First-principles data

* Y2CoZn2 [C2/m]: DFT-r2SCAN (remark: metallic, and in good metals electrons carry most of the heat) bulk over shear modulus 2.63, longitudinal sound speed 4.16 km/s, transverse sound speed 2.09 km/s, mean sound speed 2.34 km/s, Debye temperature 255 K, minimum lattice thermal conductivity 0.62 W/(m K)
* BaLaB12 [Fm-3m]: DFT-r2SCAN (remark: metallic, and in good metals electrons carry most of the heat) bulk over shear modulus 1.16, longitudinal sound speed 8.90 km/s, transverse sound speed 5.64 km/s, mean sound speed 6.20 km/s, Debye temperature 840 K, minimum lattice thermal conductivity 2.3 W/(m K)
* BaMg2Ga6 [Immm]: DFT-r2SCAN (remark: metallic, and in good metals electrons carry most of the heat) bulk over shear modulus 1.59, longitudinal sound speed 4.17 km/s, transverse sound speed 2.44 km/s, mean sound speed 2.70 km/s, Debye temperature 287 K, minimum lattice thermal conductivity 0.64 W/(m K)
* Au6In2Si [R-3m]: DFT-r2SCAN (remark: metallic, and in good metals electrons carry most of the heat) bulk over shear modulus 4.80, longitudinal sound speed 3.20 km/s, transverse sound speed 1.29 km/s, mean sound speed 1.46 km/s, Debye temperature 162 K, minimum lattice thermal conductivity 0.45 W/(m K)
* Rb2PtH4 [P42/mnm]: DFT-r2SCAN bulk over shear modulus 2.23, longitudinal sound speed 2.43 km/s, transverse sound speed 1.29 km/s, mean sound speed 1.44 km/s, Debye temperature 156 K, minimum lattice thermal conductivity 0.37 W/(m K)
* molybdomenite (lead selenite): DFT-r2SCAN bulk over shear modulus 3.35, longitudinal sound speed 3.01 km/s, transverse sound speed 1.39 km/s, mean sound speed 1.57 km/s, Debye temperature 186 K, minimum lattice thermal conductivity 0.51 W/(m K)
* Ba2Ta2TeO10 [Pbca]: DFT-r2SCAN bulk over shear modulus 1.74, longitudinal sound speed 4.71 km/s, transverse sound speed 2.69 km/s, mean sound speed 2.99 km/s, Debye temperature 360 K, minimum lattice thermal conductivity 0.92 W/(m K)
* Cu2WO5 [C2/m]: DFT-r2SCAN bulk over shear modulus 3.21, longitudinal sound speed 3.89 km/s, transverse sound speed 1.83 km/s, mean sound speed 2.06 km/s, Debye temperature 258 K, minimum lattice thermal conductivity 0.74 W/(m K)
* MgPtIn2 [Cmcm]: DFT-r2SCAN (remark: metallic, and in good metals electrons carry most of the heat) bulk over shear modulus 3.92, longitudinal sound speed 3.63 km/s, transverse sound speed 1.58 km/s, mean sound speed 1.79 km/s, Debye temperature 194 K, minimum lattice thermal conductivity 0.50 W/(m K)
* Ta2SnB [P63/mmc]: DFT-r2SCAN (remark: metallic, and in good metals electrons carry most of the heat) bulk over shear modulus 2.24, longitudinal sound speed 4.69 km/s, transverse sound speed 2.48 km/s, mean sound speed 2.78 km/s, Debye temperature 327 K, minimum lattice thermal conductivity 0.84 W/(m K)
* La2RhRuO8 [P-1]: DFT-r2SCAN bulk over shear modulus 2.02, longitudinal sound speed 5.01 km/s, transverse sound speed 2.74 km/s, mean sound speed 3.05 km/s, Debye temperature 376 K, minimum lattice thermal conductivity 1.0 W/(m K)
* Ba2IrCuAl4 [Amm2]: DFT-r2SCAN (remark: metallic, and in good metals electrons carry most of the heat) bulk over shear modulus 1.74, longitudinal sound speed 4.20 km/s, transverse sound speed 2.40 km/s, mean sound speed 2.66 km/s, Debye temperature 275 K, minimum lattice thermal conductivity 0.60 W/(m K)
* Cu6TaNbS8 [P-4m2]: DFT-r2SCAN bulk over shear modulus 1.57, longitudinal sound speed 4.16 km/s, transverse sound speed 2.44 km/s, mean sound speed 2.70 km/s, Debye temperature 293 K, minimum lattice thermal conductivity 0.67 W/(m K)
* GdAuIn [P-62m]: DFT-r2SCAN (remark: metallic, and in good metals electrons carry most of the heat) bulk over shear modulus 2.58, longitudinal sound speed 3.51 km/s, transverse sound speed 1.77 km/s, mean sound speed 1.99 km/s, Debye temperature 207 K, minimum lattice thermal conductivity 0.48 W/(m K)
* Gd2SnS5 [Pbam]: DFT-r2SCAN bulk over shear modulus 1.78, longitudinal sound speed 4.97 km/s, transverse sound speed 2.82 km/s, mean sound speed 3.13 km/s, Debye temperature 337 K, minimum lattice thermal conductivity 0.77 W/(m K)
* Cs2CrF6 [Fm-3m]: r²SCAN+U bulk over shear modulus 3.10, longitudinal sound speed 2.57 km/s, transverse sound speed 1.22 km/s, mean sound speed 1.37 km/s, Debye temperature 151 K, minimum lattice thermal conductivity 0.38 W/(m K)
* cesium manganese ferrocyanide (Cs2MnFe(CN)6) [Fm-3m]: DFT-r2SCAN bulk over shear modulus 3.89, longitudinal sound speed 4.89 km/s, transverse sound speed 2.14 km/s, mean sound speed 2.42 km/s, Debye temperature 275 K, minimum lattice thermal conductivity 0.74 W/(m K)
* AuIn6Ge2 [P-62m]: DFT-r2SCAN (remark: metallic, and in good metals electrons carry most of the heat) bulk over shear modulus 7.22, longitudinal sound speed 2.88 km/s, transverse sound speed 0.98 km/s, mean sound speed 1.12 km/s, Debye temperature 116 K, minimum lattice thermal conductivity 0.33 W/(m K)
* ScTi2Ru3 [P4/mmm]: DFT-r2SCAN (remark: metallic, and in good metals electrons carry most of the heat) bulk over shear modulus 2.07, longitudinal sound speed 6.34 km/s, transverse sound speed 3.44 km/s, mean sound speed 3.84 km/s, Debye temperature 463 K, minimum lattice thermal conductivity 1.2 W/(m K)
* Ti3CrAl2 [Cmmm]: DFT-r2SCAN (remark: metallic, and in good metals electrons carry most of the heat) bulk over shear modulus 2.07, longitudinal sound speed 7.10 km/s, transverse sound speed 3.84 km/s, mean sound speed 4.29 km/s, Debye temperature 515 K, minimum lattice thermal conductivity 1.3 W/(m K)
* TaNiIrZn [I-4m2]: DFT-r2SCAN (remark: metallic, and in good metals electrons carry most of the heat) bulk over shear modulus 3.00, longitudinal sound speed 4.82 km/s, transverse sound speed 2.32 km/s, mean sound speed 2.60 km/s, Debye temperature 323 K, minimum lattice thermal conductivity 0.91 W/(m K)
* Y4SiSb2 [I-42d]: r²SCAN+rVV10 (remark: metallic, and in good metals electrons carry most of the heat) bulk over shear modulus 1.82, longitudinal sound speed 4.67 km/s, transverse sound speed 2.63 km/s, mean sound speed 2.93 km/s, Debye temperature 292 K, minimum lattice thermal conductivity 0.62 W/(m K)
* Li8Nb2O9 [P-1]: DFT-r2SCAN bulk over shear modulus 1.49, longitudinal sound speed 7.51 km/s, transverse sound speed 4.47 km/s, mean sound speed 4.94 km/s, Debye temperature 696 K, minimum lattice thermal conductivity 2.0 W/(m K)
* CrGeMoO6 [P42nm]: r²SCAN+U bulk over shear modulus 1.92, longitudinal sound speed 8.56 km/s, transverse sound speed 4.75 km/s, mean sound speed 5.29 km/s, Debye temperature 727 K, minimum lattice thermal conductivity 2.1 W/(m K)
* Sc5Se4S [I4/m]: DFT-r2SCAN (remark: metallic, and in good metals electrons carry most of the heat) bulk over shear modulus 1.78, longitudinal sound speed 5.62 km/s, transverse sound speed 3.18 km/s, mean sound speed 3.54 km/s, Debye temperature 389 K, minimum lattice thermal conductivity 0.91 W/(m K)
* La2MnPd3Ge4 [P-4m2]: DFT-r2SCAN (remark: metallic, and in good metals electrons carry most of the heat) bulk over shear modulus 2.57, longitudinal sound speed 4.50 km/s, transverse sound speed 2.28 km/s, mean sound speed 2.55 km/s, Debye temperature 282 K, minimum lattice thermal conductivity 0.69 W/(m K)
* CuAu4Al3 [I4/mmm]: DFT-r2SCAN (remark: metallic, and in good metals electrons carry most of the heat) bulk over shear modulus 5.92, longitudinal sound speed 3.79 km/s, transverse sound speed 1.41 km/s, mean sound speed 1.60 km/s, Debye temperature 190 K, minimum lattice thermal conductivity 0.59 W/(m K)
* Sc3Hf [Imm2]: DFT-r2SCAN (remark: metallic, and in good metals electrons carry most of the heat) bulk over shear modulus 1.61, longitudinal sound speed 4.78 km/s, transverse sound speed 2.79 km/s, mean sound speed 3.09 km/s, Debye temperature 319 K, minimum lattice thermal conductivity 0.69 W/(m K)
* La6RuRh2Ir [R3]: DFT-r2SCAN (remark: metallic, and in good metals electrons carry most of the heat) bulk over shear modulus 3.04, longitudinal sound speed 3.19 km/s, transverse sound speed 1.53 km/s, mean sound speed 1.72 km/s, Debye temperature 166 K, minimum lattice thermal conductivity 0.37 W/(m K)
* Ti6NS2 [C2/m]: DFT-r2SCAN (remark: metallic, and in good metals electrons carry most of the heat) bulk over shear modulus 1.92, longitudinal sound speed 7.53 km/s, transverse sound speed 4.18 km/s, mean sound speed 4.65 km/s, Debye temperature 581 K, minimum lattice thermal conductivity 1.6 W/(m K)
* GdPtSn [Pnma]: DFT-r2SCAN (remark: metallic, and in good metals electrons carry most of the heat) bulk over shear modulus 2.59, longitudinal sound speed 3.85 km/s, transverse sound speed 1.95 km/s, mean sound speed 2.18 km/s, Debye temperature 231 K, minimum lattice thermal conductivity 0.55 W/(m K)
* RbBa4P3O [I4/mcm]: r²SCAN+rVV10 bulk over shear modulus 1.73, longitudinal sound speed 3.64 km/s, transverse sound speed 2.08 km/s, mean sound speed 2.31 km/s, Debye temperature 222 K, minimum lattice thermal conductivity 0.45 W/(m K)